First-principles data

crystal  symmetry  theory  remark  net magnetization [μB/atom]
Ni₂Pd₄Pt₃  #107  DFT (r2SCAN)  -  0.50
Mg2SnSe4  Cmmm  r2SCAN+rVV10  -  0.00
Bi₂OY₃  #129  DFT (r2SCAN)  -  0.00
Cu2SiTe3  Cc  DFT (r2SCAN)  -  0.00
Cs2PdO2  I4/mmm  r2SCAN+rVV10  -  0.00
half-Heusler PtSbSc  -  r2SCAN+rVV10  -  0.00
O₆Sr₃Ta  #14  DFT (r2SCAN)  the magnetic order is undecided  0.10
GeTe  P42/ncm  DFT (r2SCAN)  -  0.00
B₄Hf₂PbTa  #71  DFT (r2SCAN)  -  0.00
K3TbBr6  P21/c  r2SCAN+rVV10  4f moments left out  0.00
RbLa4Sb2AsTe2  R3m  r2SCAN+rVV10  -  0.00
Co₆NbTe₃  #176  DFT (r2SCAN)  -  0.30
MnNb3O4  Pm-3n  DFT (r2SCAN)  the magnetic order is undecided  0.00
ScHf3C3  P2/m  r2SCAN+rVV10  -  0.00
Ca₂Sb₆Th₃Y  #12  DFT (r2SCAN)  -  0.00
AgAlSe₄Zn₂  #82  HSE06+D3  -  0.00
Ba₃Nb₂O₇  #139  DFT (r2SCAN)  -  0.00
Mg₁₀Sb₂Te₇  #44  r2SCAN+rVV10  -  0.00
SnSe2  Fdd2  r2SCAN+rVV10  -  0.00
BCN  #9  hybrid DFT (HSE06)  -  0.00
GeMgNiO₄  #74  r2SCAN+U  -  0.00
Cu₂Se₄SiSr  #121  r2SCAN+rVV10  -  0.00
C₁₈Hf₄NaS₈  #156  r2SCAN+rVV10  -  0.00
Cs₈PbSn₃Te₁₂  #5  HSE06+D3  -  0.00